Task: estimate the DFT (LDA) result for HfTiAu2 (P4mm) (-0.75% biaxial strain in the (001) plane).
Answer: computed band gap 0.0 eV

Q: What does hybrid DFT (HSE06) give for Ta<sub>2</sub>WMo (No. 225)?
A: The computed band gap is 0.0 eV.

Q: What does hybrid DFT (HSE06) give for Y2Na2S2TeSe (Amm2)?
A: The computed band gap is 2.0 eV.

Q: What does hybrid DFT (HSE06) give for Ta5Fe (P4/mmm) (+2.4% biaxial strain in the (100) plane, other dimensions held)?
A: The computed band gap is 0.0 eV.